According to r2SCAN, scandium sesquiselenide(102) surface (Fddd) has a surface energy of 0.58 J/m2.
According to r2SCAN, RuTeSe(010) surface (Pbca) has an ionization energy of 4.91 eV.